Simulation summary

Li2VO2(PO4) (space group Pna21) / r2SCAN / optical permittivity ε_opt 3.26 / lattice contribution to the static dielectric constant 5.19 / RI 1.80 / birefringence 0.076 / reflectivity below the band gap 0.082 / electronic polarizability αe 10.4 Å³ per formula unit
AgCrMo₂O₈ (space group P3̄m1) / r2SCAN+U and HSE06 (remark: has imaginary modes) / optical permittivity ε_opt 3.85 / RI 1.96 / birefringence 0.145 / reflectivity below the band gap 0.106 / electronic polarizability αe 20.4 Å³ per formula unit / maximum polar-mode LO frequency ωLO 976 cm⁻¹
CuHgSI (space group Pna21) / r2SCAN and r2SCAN+rVV10 / optical permittivity ε_opt 7.51 / lattice contribution to the static dielectric constant 5.81 / RI 2.74 / birefringence 0.296 / reflectivity below the band gap 0.217 / electronic polarizability αe 16.9 Å³ per formula unit
Rb2SeCl6 (space group Fm-3m) / r2SCAN and r2SCAN+rVV10 / optical permittivity ε_opt 3.51 / lattice contribution to the static dielectric constant 3.62 / RI 1.87 / birefringence 0.000 / reflectivity below the band gap 0.092 / electronic polarizability αe 26.5 Å³ per formula unit
Ba₄SrMn₂O₉ (space group P321) / HSE06 / optical permittivity ε_opt 4.27 / RI 2.07 / birefringence 0.115 / reflectivity below the band gap 0.121 / electronic polarizability αe 31.0 Å³ per formula unit
CsGaS₃ (space group P2₁/c) / HSE06 / optical permittivity ε_opt 3.79 / RI 1.95 / birefringence 0.201 / reflectivity below the band gap 0.103 / electronic polarizability αe 16.3 Å³ per formula unit
SnH₅C₂PO₃ (space group Cc) / r2SCAN and r2SCAN+rVV10 / optical permittivity ε_opt 2.96 / lattice contribution to the static dielectric constant 2.79 / RI 1.72 / birefringence 0.056 / reflectivity below the band gap 0.070 / electronic polarizability αe 12.5 Å³ per formula unit
Ge₂Ta₂O₈(SO₄) (space group Cc) / HSE06 / optical permittivity ε_opt 2.92 / RI 1.71 / birefringence 0.040 / reflectivity below the band gap 0.068 / electronic polarizability αe 24.6 Å³ per formula unit
As2Se3 (space group P-3m1) / HSE06 / optical permittivity ε_opt 22.8 / RI 4.77 / birefringence 1.988 / reflectivity below the band gap 0.427 / electronic polarizability αe 24.5 Å³ per formula unit [measured: As2Se3 (amorphous): refractive index 2.7789 (at 10000 nm); As2Se3 (phase not stated): electronic permittivity 8.8 (along c, 300 K)]
Cu(NH3)2Br (space group C2/c) / r2SCAN and r2SCAN+rVV10 / optical permittivity ε_opt 3.25 / lattice contribution to the static dielectric constant 2.61 / RI 1.80 / birefringence 0.221 / reflectivity below the band gap 0.082 / electronic polarizability αe 11.1 Å³ per formula unit
AgFeCr₂O₈ (space group P3̄m1) / r2SCAN+U and HSE06 (remark: has imaginary modes) / optical permittivity ε_opt 4.53 / RI 2.13 / birefringence 0.246 / reflectivity below the band gap 0.130 / electronic polarizability αe 21.2 Å³ per formula unit / maximum polar-mode LO frequency ωLO 1039 cm⁻¹
Na6WP4 (space group P63mc) / r2SCAN / optical permittivity ε_opt 5.68 / lattice contribution to the static dielectric constant 3.82 / RI 2.38 / birefringence 0.127 / reflectivity below the band gap 0.167 / electronic polarizability αe 37.4 Å³ per formula unit
LaCuO₃ (space group Ama2) / HSE06 / optical permittivity ε_opt 5.08 / RI 2.25 / birefringence 0.515 / reflectivity below the band gap 0.148 / electronic polarizability αe 9.56 Å³ per formula unit
antimony telluride iodide (SbTeI) (space group C2/m) / HSE06 / optical permittivity ε_opt 10.4 / RI 3.23 / birefringence 1.049 / reflectivity below the band gap 0.277 / electronic polarizability αe 19.4 Å³ per formula unit
SiP2O7 (space group P21/c) / r2SCAN / optical permittivity ε_opt 2.91 / lattice contribution to the static dielectric constant 5.16 / RI 1.71 / birefringence 0.018 / reflectivity below the band gap 0.068 / electronic polarizability αe 8.74 Å³ per formula unit
Mg2NiO3 (space group Immm) / PBEsol+U / optical permittivity ε_opt 3.97 / lattice contribution to the static dielectric constant 6.79 / RI 1.99 / birefringence 0.078 / reflectivity below the band gap 0.110 / electronic polarizability αe 6.59 Å³ per formula unit
ZrSnO4 (space group I-4m2) / r2SCAN / optical permittivity ε_opt 3.94 / lattice contribution to the static dielectric constant 7.07 / RI 1.99 / birefringence 0.010 / reflectivity below the band gap 0.109 / electronic polarizability αe 9.98 Å³ per formula unit
Al₂SnO₅ (space group Cmcm) / HSE06 / optical permittivity ε_opt 3.16 / RI 1.78 / birefringence 0.088 / reflectivity below the band gap 0.078 / electronic polarizability αe 8.75 Å³ per formula unit
MoPO₄ (space group Cmcm) / HSE06 / optical permittivity ε_opt 3.51 / RI 1.87 / birefringence 0.100 / reflectivity below the band gap 0.092 / electronic polarizability αe 7.72 Å³ per formula unit
Ba6ZrO8 (space group Fm-3m) / HSE06 / optical permittivity ε_opt 3.46 / RI 1.86 / birefringence 0.000 / reflectivity below the band gap 0.091 / electronic polarizability αe 33.7 Å³ per formula unit
HfV₂O₆ (space group C2/m) / HSE06 / optical permittivity ε_opt 4.09 / RI 2.02 / birefringence 0.134 / reflectivity below the band gap 0.114 / electronic polarizability αe 14.8 Å³ per formula unit
Ba2GeTe2F2 (space group P-4m2) / HSE06 / optical permittivity ε_opt 6.26 / RI 2.50 / birefringence 0.436 / reflectivity below the band gap 0.184 / electronic polarizability αe 30.7 Å³ per formula unit
molybdic anhydride (MoO₃) (space group Pna2₁) / HSE06 / optical permittivity ε_opt 4.88 / RI 2.21 / birefringence 0.415 / reflectivity below the band gap 0.142 / electronic polarizability αe 7.31 Å³ per formula unit [measured: MoO3 (Pnma): electronic permittivity 5.31, refractive index 2.3]
NiMn₂O₈ (space group P3̄) / r2SCAN+U+rVV10 and HSE06 / optical permittivity ε_opt 4.31 / lattice contribution to the static dielectric constant 1.29 / RI 2.08 / birefringence 0.116 / reflectivity below the band gap 0.122 / electronic polarizability αe 17.9 Å³ per formula unit
niahite (NH₄MnPO₄·H₂O) / r2SCAN+U+rVV10 and HSE06 (remark: has imaginary modes) / optical permittivity ε_opt 2.56 / RI 1.60 / birefringence 0.041 / reflectivity below the band gap 0.053 / electronic polarizability αe 9.91 Å³ per formula unit / maximum polar-mode LO frequency ωLO 3588 cm⁻¹
indium sesquiselenide (In₂Se₃) (space group P3̄m1) / r2SCAN and r2SCAN+rVV10 (remark: has imaginary modes) / optical permittivity ε_opt 8.85 / RI 2.97 / birefringence 0.450 / reflectivity below the band gap 0.247 / electronic polarizability αe 22.3 Å³ per formula unit / maximum polar-mode LO frequency ωLO 215 cm⁻¹ [measured: In2Se3 (phase not stated): electronic permittivity 9.53]
double perovskite Sr₂NdSbO₆ / r2SCAN / optical permittivity ε_opt 3.78 / lattice contribution to the static dielectric constant 13.5 / RI 1.94 / birefringence 0.013 / reflectivity below the band gap 0.103 / electronic polarizability αe 17.0 Å³ per formula unit
CuBSeS (space group I2₁2₁2₁) / HSE06 / optical permittivity ε_opt 7.40 / RI 2.72 / birefringence 0.055 / reflectivity below the band gap 0.214 / electronic polarizability αe 10.0 Å³ per formula unit
Cu₂ZrTeSe₂ (space group C2/m) / r2SCAN / optical permittivity ε_opt 12.0 / lattice contribution to the static dielectric constant 3.85 / RI 3.46 / birefringence 1.039 / reflectivity below the band gap 0.304 / electronic polarizability αe 26.4 Å³ per formula unit
Li₂GeVO₅ (space group P4/nmm) / HSE06 / optical permittivity ε_opt 3.32 / RI 1.82 / birefringence 0.072 / reflectivity below the band gap 0.085 / electronic polarizability αe 9.94 Å³ per formula unit
La₂ScCrSe₆ (space group P2₁/c) / HSE06 / optical permittivity ε_opt 8.83 / RI 2.97 / birefringence 0.120 / reflectivity below the band gap 0.246 / electronic polarizability αe 42.7 Å³ per formula unit
paracostibite cobalt sulfoantimonide / HSE06 / optical permittivity ε_opt 16.1 / RI 4.01 / birefringence 0.082 / reflectivity below the band gap 0.361 / electronic polarizability αe 10.0 Å³ per formula unit